With r2SCAN + SOC, we obtain for Cu₄I₂BrCl in I4̄2m a valence split off energy of 0.18 eV, a valence spin splitting of 0.00 meV, a valence spin splitting coefficient α of 0.07 eV Å and a conduction spin splitting of 0.00 meV.
With r2SCAN + SOC, we obtain for AgAl5Te8 in C2 a valence split off energy of 0.51 eV, a valence spin splitting of 0.00 meV, a valence spin splitting coefficient α of 0.11 eV Å, a conduction spin splitting of 6 meV and a conduction spin splitting coefficient α of 0.41 eV Å.
Calculations on CaBa₂Se₃ in P3̄m1 with r2SCAN + SOC yield a valence split off energy of 0.40 eV, a valence spin splitting of 0.00 meV, a valence spin splitting coefficient α of 0.00 eV Å, a conduction spin splitting of 0.00 meV and a conduction spin splitting coefficient α of 0.00 eV Å.
Calculations on ZrTiRh2Sb2 in Pm with r2SCAN + SOC yield a valence split off energy of 0.15 eV, a valence spin splitting of 0.00 meV and a conduction spin splitting of 0.00 meV.